r²SCAN+rVV10 predicts that a tetragonal GdVO4 (100)/tetragonal ZrO2 (101) junction has a work of separation of 1.32 J/m², a shortest distance across of 2.11 Å and an interface dipole of 0.39 eV.

r²SCAN+rVV10 predicts that P213 PtAl(100) on Pnma GeS(001) (remark: this method failed a lab check: work of separation) has a work of separation of 0.81 J/m².

r²SCAN+rVV10 predicts that a cubic Ra (100)/tetragonal Ba3SiO5 (001) junction (remark: this method failed a lab check: work of separation) has a work of separation of 0.82 J/m².

r²SCAN+rVV10 gives a tetragonal GeO2 (100)/cubic BaSnO3 (100) junction a work of separation of 1.15 J/m², a shortest distance across of 1.91 Å and an interface dipole of 2.46 eV.

r²SCAN+rVV10 predicts that P6222 TaGe2(10-10) on Pnma Ni2Si(100) has a work of separation of 3.52 J/m², a shortest distance across of 2.23 Å and a contact potential of -0.59 eV.

r²SCAN+rVV10 predicts that I4/mmm Ba2SnO4(001) on P63/mmc MoSe2(0001) has a work of separation of 0.42 J/m², a shortest distance across of 3.43 Å and an interface dipole of -0.64 eV.

r²SCAN+rVV10 predicts that R-3m Sb2Te3(0001) on I4/mmm SrO2(001) has a work of separation of 0.35 J/m², a shortest distance across of 3.31 Å and an interface dipole of 0.28 eV.

r²SCAN+rVV10 gives an orthorhombic ScGe2 (010)/tetragonal WO3 (001) junction (remark: this method failed a lab check: work of separation) a work of separation of 2.12 J/m².